Simulation summary

Compound	Space group	Theory	Excess of the least direct gap over the band gap by HSE06 with spin-orbit coupling [eV]	Narrowing of HSE06's band gap by spin-orbit coupling [eV]
rhombohedral Bi3SbS6	R-3m	HSE06 with spin-orbit coupling	0.00	0.56
trigonal Ge7As	P-3m1	HSE06 with spin-orbit coupling	0.44	0.00
monoclinic NaBiS2	C2/m	HSE06 with spin-orbit coupling	0.05	0.81
tetragonal SrInI2F	P4/nmm	HSE06 with spin-orbit coupling	0.34	0.17
cubic CuIn5Se4S4	F-43m	HSE06 with spin-orbit coupling	0.11	0.01
tetragonal Cd3GeTe4	I-42m	HSE06 with spin-orbit coupling	0.61	0.02
monoclinic CuHg2Be2GaTe6	C2	HSE06 with spin-orbit coupling	0.08	0.29
C4N5S3	P21/c	HSE06 with spin-orbit coupling	0.01	0.00
cubic Ca2AgSb	Fm-3m	HSE06 with spin-orbit coupling	0.02	-0.07
orthorhombic ordered InAs0.25P0.75	Amm2	HSE06 with spin-orbit coupling	0.00	0.06
orthorhombic PdS2	Pbca	HSE06 with spin-orbit coupling	0.87	0.00
monoclinic Cs2CaSnBr6	P2_1/c	HSE06 with spin-orbit coupling	0.00	0.23
orthorhombic CuHgBeAlTe4	P222_1	HSE06 with spin-orbit coupling	0.00	0.24
monoclinic Cs2PbS3	C2/m	HSE06 with spin-orbit coupling	0.00	-0.01
AgAu2TaTe4	P4/n	HSE06 with spin-orbit coupling	0.00	0.02
monoclinic ordered BeGe0.5Si0.5As2	P2_1	HSE06 with spin-orbit coupling	0.31	0.11
monoclinic ordered Ga0.2Al0.8P	P2_1	HSE06 with spin-orbit coupling	0.40	0.02
orthorhombic Sb3AsS6	Pmc2_1	HSE06 with spin-orbit coupling	0.03	0.02
cubic Li2AgSb	F-43m	HSE06 with spin-orbit coupling	0.06	0.19
orthorhombic Bi2Al4O9	Pbam	HSE06 with spin-orbit coupling	0.00	0.17
trigonal ordered Na1.5Li1.5Sb	P3m1	HSE06 with spin-orbit coupling	0.10	0.20
orthorhombic ordered In0.3Al0.7Sb	C222	HSE06 with spin-orbit coupling	0.07	0.23
Bi4MgO8	P-1	HSE06 with spin-orbit coupling	0.14	0.03
chalcopyrite ZnSiP2	I-42d	HSE06 with spin-orbit coupling	0.00	0.01